Calculated properties

Formula  Case  Functional  Remark  Result
SiMe3Cl adsorbed on fluorinated rutile GeO2(110), with 5.6 terminal F and 5.6 bridging F per nm²  molecular adsorbate, areal density 0.93 nm⁻²  r2SCAN+rVV10  -  Q_Bader(adsorbate), net 0.05 e; VL shift upon adsorption -0.52 eV
NH₃ adsorbed on Cl-precovered Ru(0001) with 5.9 Cl atoms per nm²  A = 1.02 nm²  rev-vdW-DF2  -  adsorbate net charge from Bader charge analysis 0.17 e; adsorbate-induced work function change -0.46 eV; harmonic ν_max of the adsorbate 3400 1/cm
adsorbed CCCH₂CH₂CO on Ir(100)  -  rev-vdW-DF2  -  adsorbate net charge from Bader charge analysis -0.93 e; Δφ on adsorption at 1.19 nm² per adsorbate -0.69 eV; harmonic ν_max of the adsorbate 2991 1/cm
SiH₂CH₃ on the Si-terminated (112) surface of tetragonal MoSi₂ bearing 2.4 (CH₃)₃CN species per nm²  A = 1.65 nm²  rev-vdW-DF2  -  adsorbate net charge from Bader charge analysis -0.07 e; adsorbate-induced work function change 0.00 eV; harmonic ν_max of the adsorbate 3057 1/cm
(CH₃)₃CNH₂ adsorbed on F-precovered Rh(111) with 9.9 F atoms per nm²  A = 1.01 nm²  rev-vdW-DF2  -  adsorbate net charge from Bader charge analysis 0.46 e; adsorbate-induced work function change -1.38 eV; harmonic ν_max of the adsorbate 3212 1/cm
AlCl₃ on Al-terminated Al₃Ta(110) with a preadsorbed CH₃O density of 8.6 × 10¹⁴ cm⁻²  A = 1.4 nm²  rev-vdW-DF2  the surface itself rearranges; the layer rearranges into a lower form than its reference; it may split as it lands  adsorbate net charge from Bader charge analysis -0.02 e; adsorbate-induced work function change 0.59 eV; harmonic ν_max of the adsorbate 570 1/cm
Si₃H₈ adsorbed on Si-terminated IrSi(011) (axes b < a < c) precovered with 7.6 Si per nm²  A = 1.57 nm²  rev-vdW-DF2  -  adsorbate net charge from Bader charge analysis -0.06 e; adsorbate-induced work function change -0.01 eV; harmonic ν_max of the adsorbate 2143 1/cm
cyclo[C(CH2)CCHCHCH] adsorbed on Al-terminated D023-ZrAl3(110)  -  rev-vdW-DF2  -  adsorbate net charge from Bader charge analysis -2.09 e; Δφ on adsorption at 1.47 nm² per adsorbate -0.01 eV; harmonic ν_max of the adsorbate 3114 1/cm
Mo(CH₂CHCH₂)₄ adsorbed on O-precovered Mo(110) with 11.4 O atoms per nm²  A = 1.75 nm²  rev-vdW-DF2  the layer has a lower arrangement that the search missed  adsorbate net charge from Bader charge analysis 0.23 e; adsorbate-induced work function change -1.35 eV; harmonic ν_max of the adsorbate 3179 1/cm
Co(Me-amd)2 adsorbed on Si-terminated CoSi2(111) precovered with 8.1 Cl per nm²  1.49 nm² cell, Me-amd: N,N'-dimethylacetamidinate  rev-vdW-DF2  the surface itself rearranges; includes a transfer of charge that depends on the cell, and is probably overstated  adsorbate net charge from Bader charge analysis 0.66 e; adsorbate-induced work function change -1.39 eV; harmonic ν_max of the adsorbate 3058 1/cm
Al(CH3)2Cl adsorbed on Al-terminated θ-CuAl2(001) precovered with 1.1 iPr-amd per nm²  1.83 nm² cell, iPr-amd: N,N'-diisopropylacetamidinate  rev-vdW-DF2  -  adsorbate net charge from Bader charge analysis -0.50 e; adsorbate-induced work function change 0.20 eV; harmonic ν_max of the adsorbate 3036 1/cm
W(NtBu)2(NMe2)2 adsorbed on hydroxylated wurtzite ZnO(0001), with 5.6 bridging OH per nm²  molecular adsorbate, areal density 0.69 nm⁻²  r2SCAN+rVV10  the slab has an unscreened polarization field; a bond of the surface opens  Q_Bader(adsorbate), net -0.11 e; VL shift upon adsorption 0.72 eV
SiBr₃ adsorbed on the (110) facet of Mo₅Si₃ with Si as the terminating layer  -  rev-vdW-DF2  -  adsorbate net charge from Bader charge analysis -0.72 e; Δφ on adsorption at 1.01 nm² per adsorbate -0.03 eV; harmonic ν_max of the adsorbate 283 1/cm
NiCl on Si-terminated NiSi₂(111) with a preadsorbed N(CH₃)₂ density of 3.5 × 10¹⁴ cm⁻²  A = 1.15 nm²  rev-vdW-DF2  -  adsorbate net charge from Bader charge analysis -0.64 e; adsorbate-induced work function change 0.65 eV; harmonic ν_max of the adsorbate 309 1/cm
F₂ adsorbed on the hydroxylated (010) surface of β-Ga₂O₃ bearing 5.8 terminal OH/nm² and 5.8 bridging OH/nm²  molecular adsorbate, areal density 0.73 nm⁻²  r2SCAN+rVV10  partly dissociated, with a bond stretched by over 18%; at best metastable, as a reacted form is lower in r2SCAN+rVV10  Q_Bader(adsorbate), net -0.45 e; VL shift upon adsorption 0.63 eV
Si2H6 adsorbed on Si-terminated MnP-type RhSi(011) (axes b < a < c) precovered with 4.4 CH2CHCH2 per nm²  1.58 nm² cell  rev-vdW-DF2  an adsorbed state may be short-lived  adsorbate net charge from Bader charge analysis 0.00 e; adsorbate-induced work function change 0.02 eV; harmonic ν_max of the adsorbate 2180 1/cm
HBr on GaN(101̄0) with each top-layer Ga capped by one F and each top-layer N by one H  molecular adsorbate, areal density 1.01 nm⁻²  r2SCAN+rVV10  -  Q_Bader(adsorbate), net 0.05 e; VL shift upon adsorption -0.12 eV
HI adsorbed on Ru/Si-terminated CsCl-type RuSi(110) precovered with 5.1 I per nm²  0.97 nm² cell  rev-vdW-DF2  -  adsorbate net charge from Bader charge analysis 0.14 e; adsorbate-induced work function change -0.06 eV; harmonic ν_max of the adsorbate 1837 1/cm
SiH3N(CH3)2 adsorbed on Co/Si-terminated CoSi(100) precovered with 1.9 (Cp) per nm²  1.56 nm² cell  rev-vdW-DF2  it may split as it lands  adsorbate net charge from Bader charge analysis -0.17 e; adsorbate-induced work function change -0.32 eV; harmonic ν_max of the adsorbate 3036 1/cm
HfH(cyclo[CCHCHCHCH])Cp(NH)Cl adsorbed on Hf/N-terminated HfN(100)  -  rev-vdW-DF2  some starts fell apart, so it may be short-lived  adsorbate net charge from Bader charge analysis -1.90 e; Δφ on adsorption at 1.54 nm² per adsorbate 0.45 eV; harmonic ν_max of the adsorbate 3431 1/cm